Simulation summary

According to r2SCAN, YAlGe (Cmcm, #63) has a product of λ and the phonons' mean square energy in r2SCAN of 138 meV² and a logarithmic mean energy of the phonons that couple in r2SCAN of 19.7 meV.